Calculated properties

tetragonal cesium lead tribromide, -1% uniaxial deformation along [001] by B3LYP -> calculated electronic band gap 3.17 eV
BaAgBi (P63/mmc, hexagonal), (11-20) biaxial strain, ε = +1.5% by PBE0 (remark: doubtful: the k-points may have missed a band edge, or a crossing of bands) -> calculated electronic band gap 0.63 eV